DFT results

Crystal; Case; Theory; Remark; Log10 of the reaction probability per collision from the gas (300 °C, if the layer doesn't block it)
the reaction HCHO* → HCO* + H* on Ru(0001) precovered with 11.8 F per nm²; 1.02 nm² cell; harmonic transition-state theory on optB88-vdW//rev-vdW-DF2; "the same calculation in rev-vdW-DF2 missed its lab check on clean surfaces' barriers; the barrier may be far too high, as the path may not begin at the reactant's lowest pose; any barrier to entering the layer is left out"; -2.2
dissociation of adsorbed NH3 into adsorbed NH2 and H on CH2CHCH2-precovered Mo(321) (2.7 CH2CHCH2 per nm²); lateral cell area: 1.11 nm²; harmonic transition-state theory on RPBE//rev-vdW-DF2; any barrier to entering the layer is left out; -7.0
the reaction Si2H6* → SiH3SiH2* + H* on Rh(211) precovered with 1.7 hfac per nm²; 1.78 nm² cell, hfac: hexafluoroacetylacetonate; harmonic transition-state theory on r²SCAN+rVV10//rev-vdW-DF2; "the same calculation in rev-vdW-DF2 missed its lab check on clean surfaces' barriers; the layer has a lower arrangement that the search missed; the search may have missed a lower arrangement of the layer; the saddle is mainly another motion than the bond's breaking; the slab's lower magnetic state isn't used"; -1.3
the reaction N2H4* → 2 NH2* on Ir(211) precovered with 1.6 acac per nm²; 1.82 nm² cell, acac: acetylacetonate; harmonic transition-state theory on rev-vdW-DF2; "this method missed its lab check on clean surfaces' barriers; the layer has a lower arrangement that the search missed; the layer rearranges into a higher form than its reference, and a lower one may exist; the search may have missed a lower arrangement of the layer; any barrier to entering the layer is left out"; 0.0